Simulation summary

Within ωB97M-V//ωB97X-D3(BJ), gaseous GaCl2(iPr-amd) (name: dichloro(N,N'-diisopropylacetamidinato)gallium) is found to have a N 2p character of the orbital vacated on vertical ionization of 85 %, a C 2p character of the orbital vacated on vertical ionization of 8 % and an RMS radius of the orbital vacated by vertical ionization of 1.9 Å.